First-principles data

orthorhombic GeS$_2$ (space group No. 43) by HSE06 => calculated smallest direct gap 3.608 eV
hexagonal Cd$_2$Ti (space group No. 191) by PBEsol => density of states within about 0.2 eV of the Fermi level 0.964 states/eV per atom, mean Fermi velocity 2.886 10⁵ m/s, spin polarisation near the Fermi level 0.51 %, shear modulus (Hill average) 47.07 GPa, Young's modulus (Hill average) 121.3 GPa, elastic constant C11 175.5 GPa